First-principles data

crystal; symmetry; case; method; remark; result
cleavage of hydrogen from surface-bound CH₃CH, with CH₂CH and H both staying adsorbed, on Al₃Ti(110) terminated by aluminum; -; -; RPBE//rev-vdW-DF2; not checked against measurements; reaction energy (each species adsorbed separately) 0.69 eV
GaN; -; V_Ga–V_N center, charge -1, spin 1/2, about C1 symmetry, nucleus: N with 4 Ga at 1.94 to 1.96 Å, 2.97 Å from the atom with the most spin; DD-PBE0 on HSE06 geometries; -; "isotropic ¹⁴N hyperfine coupling a 4.06 MHz; axial ¹⁴N hyperfine coupling b (A∥ = a + 2b) 2.11 MHz; quadrupole coupling eQVzz/h of ¹⁴N 0.05 MHz; net spin on the atom (in its Voronoi cell) 0.037 electrons"
transition state of the gas-phase protolysis Rh(acac)3 + HCl → Rh(acac)2Cl + Hacac; -; "singlet path; Hacac: acetylacetone (enol), acac: acetylacetonate"; ωB97X-D3(BJ); -; "H-O distance (forming bond) 1.04 Å; H-O Mayer bond order (forming bond) 0.69"
(100) boundary between ferroelectric domains with polarizations 180° apart in tetragonal Pb₀.₆₆₇Sr₀.₃₃₃TiO₃; -; one random arrangement of 180 sites; r²SCAN+rVV10; "not checked against measurements; its three steps pass no Sr"; mean barrier for the wall to move one step, held flat 26 mJ/m²
gaseous WCl4(NHMe); -; name: tetrachloro(methylamido)tungsten; ωB97M-V//ωB97X-D3(BJ); not checked against measurements; adiabatic electron affinity 3.07 eV
OSG (SiCOH) with two methyl groups per three Si atoms (modeled as Si₂₇C₁₈O₄₅H₅₄); -; reaction Si-CH3 + H2 → Si-H + CH4 of one molecule with one Si-CH3 bond, mean over 3 typical bonds; r²SCAN on r²SCAN+rVV10 geometries; "the same calculation in r2SCAN+rVV10 missed its lab check on reaction energies; the glass is a bond-switching model"; reaction energy (from the free gas and the empty glass, with the by-product removed to the gas, negative if favourable) -0.17 eV
free-standing (011) slab of polar orthorhombic (Pca21) ZrO₂ with 8 cation layers; -; polar axis c, with 3 H2O taken up on each face per 38 Å² cell; PBEsol on r²SCAN+rVV10 geometries; not checked against measurements; energy of the crystal that it was cut from relative to the bulk monoclinic (P21/c) phase 52.3 meV per cation
beta-Si₃N₄; -; Oᵢ–Oᵢ center, in its lowest form at each charge; DFT-HSE06; "the supercell may bias an open shell's anisotropy; not checked against measurements"; "lowest principal value of the elastic dipole (positive if it expands the crystal) (charge -1, Fermi level at the valence band top) 7.4 eV; middle principal value of the elastic dipole (positive if it expands the crystal) (charge -1, Fermi level at the valence band top) 18.6 eV; highest principal value of the elastic dipole (positive if it expands the crystal) (charge -1, Fermi level at the valence band top) 30.0 eV"
gaseous tricarbonyl(1,3-cyclohexadiene)ruthenium (Ru(chd)(CO)3); -; Ru atom (bonded to 7 C), isolated molecule; PBEsol ΔSCF on r²SCAN+rVV10 geometries; "its lab check passed, but lacked some of these elements; its calibration, in a metal, may not carry over; less sure for a transition metal in a compound"; core-level Ru 3d5/2 binding energy (from the vacuum level, calibrated to one measured line) 287.23 eV
otherwise H-saturated Ge(110) surface; -; band of the Ge-Si stretch of SiH3 bonded to Ge (one mode per cell) at the reacting site after the step SiH4(g) → SiH3* + H* (at two bonded surface atoms (bare Ge and bare Ge)), 1.4 nm² cell; rev-vdW-DF2; the product may have lower forms; mean length of the stretching bonds 2.408 Å
amorphous Al₂O₃ film with W(110) top and bottom electrodes and 6.2 × 10¹⁴ cm⁻² of extra oxygen; -; "Al atom (bonded to 3 O at 1.76 to 1.79 Å and 1 W at 2.81 Å; 3.3 Å from the defect's centre; 2.6 Å into the amorphous Al2O3 from the electrode's outer plane) at Cl on O's site (1.8 Å into the amorphous Al2O3 from the electrode's outer plane) in a stack"; r²SCAN ΔSCF; "atoms' shifts narrowly missed their lab check; one small model of the interface; the stack has a lower, rebuilt form; includes a wider rearrangement of the stack; atoms move off their sites; the frozen core made Al's shifts 12% off in test molecules"; core-level Al 2p binding-energy shift (relative to the same atom without the defect) -1.49 eV
adsorbate-free Rh(111); -; "surface Rh atom (bonded to 9 Rh, and to O of the adsorbate; 0.1 Å above the adsorbate-free surface's top heavy atom; one of 6 alike) beside reacted O3 (split into O (on Rh) and O2 (on Rh)), coverage 1.01 per nm²"; RPBE ΔSCF on r²SCAN+rVV10 geometries; other products may be lower; "core-level Rh 3d5/2 binding energy (from the Fermi level, calibrated to one measured line) 307.05 eV; core-level Rh 3d5/2 binding-energy shift (relative to the substrate's own line) -0.17 eV"
a-InGaZnO (In:Ga:Zn = 2:1:2); -; "O atom (bonded to 2 In, 1 Ga and 1 Zn; 2.77 Å from the defect) at interstitial H (charge -1; as H on metal; nearest metals Zn at 1.7 Å, Zn at 1.7 Å, In at 2.7 Å, In at 3.2 Å and Zn at 3.4 Å)"; DFT-r2SCAN; "such values missed their lab check; a learned potential made the glass; usually not the lowest form at this charge; the sign means little, as η is near 1"; "quadrupole coupling C_Q of ¹⁷O -1.65 MHz; field-gradient asymmetry η 0.91"
gaseous V(OMe)⁺; -; cation of: methoxovanadium; ωB97M-V//ωB97X-D3(BJ); -; ground-state spin multiplicity 4
Heusler ScCu₂In; Fm-3m, #225; r2SCAN structure; LAK + Boltzmann transport with a constant mean free path; not checked against measurements; "transverse orbital magnetoresistance Δρ/ρ (averaged over three axes, with field times mean free path at 100 T nm) 0.91 %; transverse orbital magnetoresistance Δρ/ρ (averaged over three axes, with field times mean free path at 1000 T nm) 44 %; longitudinal orbital magnetoresistance Δρ/ρ (averaged over three axes, with field times mean free path at 100 T nm) 0.43 %; longitudinal orbital magnetoresistance Δρ/ρ (averaged over three axes, with field times mean free path at 1000 T nm) 7.3 %"
α-cristobalite SiO2(101) with 4.9 single silanols per nm²; -; "reaction O-AlMe2* + NH3 → O-AlMe(NH2)* + CH4 (co-reactant's ligand exchange; following O-H* + AlMe3 → O-AlMe2* + CH4; the grafted Al is bonded to one O and one OH of the surface), 1.63 nm² cell"; ωB97M-V//r²SCAN+rVV10 with a CCSD(T) cluster correction; not checked against measurements; "adsorption energy before reaction (negative if bound) -0.98 eV; reaction energy (from the separated reactants to the adsorbed products, before desorption) -0.53 eV"
gas-phase reaction PH2(tBu) → PH3 + Me2C=CH2; -; -; ωB97M(2)//PBE0-D3(BJ); not checked against measurements; reaction enthalpy at 298 K 86.9 kJ/mol
gaseous MoCl5(NEt2); -; -; PBE0-D3(BJ); -; "dipole moment 6.44 D; HOMO energy -8.00 eV; calculated HOMO-LUMO gap 2.96 eV; zero-point energy 384.8 kJ/mol; standard entropy at 298 K 541 J/(mol K); harmonic wavenumber of the strongest infrared band 370 cm-1"
Si; -; Fᵢ–Oᵢ center, charge +1, atom: F with 2 Si at 1.72 to 1.82 Å, part of the defect; PBEsol ΔSCF on r²SCAN geometries; "such values missed their lab check, which had only other elements; one k-point can split like atoms by about 0.3 eV"; core-level F 1s binding-energy shift (relative to interstitial F at charge +1) -0.01 eV
ZnO; -; Cu_Zn–F_O center, in its lowest form at each charge; DFT-HSE06; not checked against measurements; "lowest principal value of the elastic dipole (positive if it expands the crystal) (charge 0) 3.7 eV; middle principal value of the elastic dipole (positive if it expands the crystal) (charge 0) 6.1 eV; highest principal value of the elastic dipole (positive if it expands the crystal) (charge 0) 6.2 eV"
atomic hydrogen overlayer on the silicon-terminated (210) face of HfSi (unit cell with b < c < a); -; 1.07 nm² cell; rev-vdW-DF2; -; "work function (0.9 per nm²) 4.39 eV; mean Bader charge per adsorbate (0.9 per nm²) -0.54 e; work function (3.7 per nm²) 4.44 eV; mean Bader charge per adsorbate (3.7 per nm²) -0.51 e; work function (5.6 per nm²) 4.45 eV; mean Bader charge per adsorbate (5.6 per nm²) -0.51 e"
amorphous Al₂O₃ film surface with an areal OH density of 7.2/nm²; -; "reaction MoCl5 → MoCl4* + Cl* at a full inhibitor layer of hexanethiol (bound by HexSH + OH* → C6H13S* + H2O; 4.5 per nm²), less one molecule per cell,, 1.11 nm² cell, gas at 10 Pa"; transition-state theory on r²SCAN+rVV10; "not checked against measurements; one patch of a glass that a learned potential made; the slab has a lower form; the top may be a constrained point on the way into the layer; with estimated vibrations"; "log10 of the prefactor of the reaction from the adsorbed state in s⁻¹ (400 °C) 10.3; log10 of the rate constant of the reaction from the adsorbed state in s⁻¹ (400 °C) 3.2"
SrZnSb₂; Pnma, #62; r2SCAN structure, axes b < c < a; LAK; "without dispersion, so weakly bound layers or chains may lie too far apart; its Fermi surface is small, so slight doping could change this greatly"; ballistic conductance per area (across the (111) plane) 0.0208 ×10¹⁵ S/m²
anatase TiO2 with 1 C for Ti in 8 formula units; -; stress-free, space group P1, the ideal anatase cell's axes a ≤ b; DFT (LDA); "not checked against measurements; includes local shifts around the defects"; "mean polar displacement of Ti along a 0.011 Å; mean polar displacement of Ti along b 0.013 Å; mean polar displacement of Ti along c 0.029 Å"
N vacancy near the interface of Si₃N₄ on polar GaN surfaces; -; 6.0 Å into the GaN from interface 2, the N face, (000-1), of GaN against Si3N4, at a site bonded to 4 Ga; DFT-HSE06; one site in one model; "net spin moment (charge state 0) 1 μB; shortest distance across the vacancy, Ga-Ga (charge state 0) 2.84 Å; largest Hirshfeld spin of one atom, on Ga (charge state 0) 0.16 μB"
H at an interstitial site in a-InGaZnO₄; -; 168-atom sample no. 8; r²SCAN + transition-state theory; "a learned potential made the glass; not checked against measurements"; "ratio of the proton's diffusivity to the deuteron's (at 100 °C) 2.7; ratio of the proton's diffusivity to the deuteron's (at 200 °C) 2.0; ratio of the proton's diffusivity to the deuteron's (at 300 °C) 1.8; ratio of the proton's diffusivity to the deuteron's (at 400 °C) 1.7"
thermal ALD of TaSi2 on Si-terminated TaSi2(10-12) from Ta(N(CH3)2)5, then SiH4, then H2; -; doses: 10 Pa for 2 s then 100 Pa for 10 s then 100 Pa for 10 s, with 5 s purges; a mean-field microkinetic model on r²SCAN+rVV10//rev-vdW-DF2 (worse than guessing on published processes); "this model missed its lab check; the model has no sink for the precursor's carbon, so any that stays limits growth; saturation is unsure, as dense layers rebuild the surface; no growth of TaSi2, with solid SiC favoured; that may be false, as this functional puts deposition too far uphill"; "net Si growth per cycle (400 °C) 0.028 atoms/nm²; net Ta growth per cycle (400 °C) 0.014 atoms/nm²"
BN; P6₃mc, #186; (0001) intrinsic stacking fault with ...ABABCBCB... stacking, repeated every 48 Å; TASK on r²SCAN geometries; "not checked against measurements; a shift away from the gap comes only from the repetition"; "calculated band gap narrowing -0.050 eV; valence band edge relative to the perfect crystal's -0.002 eV; conduction band edge relative to the perfect crystal's 0.049 eV"
gas-phase ion-pair formation e⁻ + RhMe(CO)4 → RhMe(CO)3⁻ + CO⁺ + e⁻; -; -; B2GP-PLYP-D3(BJ)//ωB97X-D3(BJ); not checked against measurements; thermochemical threshold energy at 0 K 13.77 eV
gas-phase reaction Zr(OtBu)4 + HF → ZrF(OtBu)3 + tBuOH; -; -; PBE0-D3(BJ); "not checked against measurements; the saddle lies below the separated products; the reactants first form a complex; the barrier from the reactants' complex may be much higher"; "activation enthalpy at 298 K (one step, from separated reactants) -47.7 kJ/mol; activation entropy at 298 K and 1 bar (one step, from separated reactants) -182 J/(mol K)"
the reaction Ru(EtCp)2* + O* → Ru(EtCp)* + cyclo[C(CH2CH3)(O)CHCHCHCH]* on Ru(10-15); -; -; rev-vdW-DF2; this method puts whole depositions too far uphill; reaction energy (each species adsorbed separately) -0.99 eV
gas-phase dissociative electron attachment e⁻ + GeEt3Cl → GeEt3⁻ + Cl; -; -; B2GP-PLYP-D3(BJ)//ωB97X-D3(BJ); not checked against measurements; thermochemical threshold energy at 0 K 3.26 eV